Computed values

crystal  space group  system  functional  remark  result
cubic Mo₃Si (trimolybdenum silicide)  No. 223  helium trapped by the silicon vacancy, He with 2 Mo and 4 Si neighbors, one Mo having left its site to become an antisite on the Si sublattice  r2SCAN  -  vibrational energy ħω of He in the fixed host (lowest of three modes) 52 meV; vibrational energy ħω of He in the fixed host (middle of three modes) 65 meV; vibrational energy ħω of He in the fixed host (highest of three modes) 65 meV
non-crystalline SiO₂ with 1 mol of OH per 6 mol of Si (simulation cell Si₃₆O₇₅H₆)  -  reaction Si-O + HBr → Si-Br + H-O of one molecule with one Si-O bond, product of attack on Si with 4 O ligands, at one bond of length 1.64 Å selected for a low TS, leaving O attached to 2 Si at 125° relative to the bond  r2SCAN+rVV10  the glass is a bond-switching model  distance from the attacked Si to the leaving O 3.00 Å; distance from the attacked Si to the molecule's Br 2.20 Å; distance from the molecule's Br to the transferred H 2.66 Å; distance from the leaving O to the transferred H 0.97 Å
amorphous phase of In-Ga-Zn-O with 2:1:3 cation stoichiometry  -  O atom (bonded to 2 In, 1 Ga and 1 Zn; 3.31 Å from the defect) at an O vacancy (charge +2; the missing O was bonded to 1 Ga and 2 Zn; nearest metals Zn at 2.0 Å, Ga at 2.4 Å, Zn at 2.7 Å, Zn at 2.8 Å and Ga at 3.3 Å)  r2SCAN  not checked against measurements; a learned potential made the glass; includes a lasting rearrangement of the glass; without the cell's charged background, about 0.2 eV higher per unit of positive charge; with the core hole its sign may differ  initial-state O 1s binding-energy shift (relative to its element's mean in the defect-free film) -0.01 eV; initial-state O 1s binding-energy shift (relative to the same atom without the defect) -0.42 eV
TS2 of the OH⁻-mediated Si-Si bond cleavage in water for the silicon model cluster SiF₃-SiH₂F  -  3 further explicit waters, etchant at 1 mol/L, associative path; at this point: Si-Si breaks  B3LYP-D4/C-PCM  -  Si-Si distance (bond to the leaving group) 3.271 Å; magnitude of the imaginary frequency 140 cm-1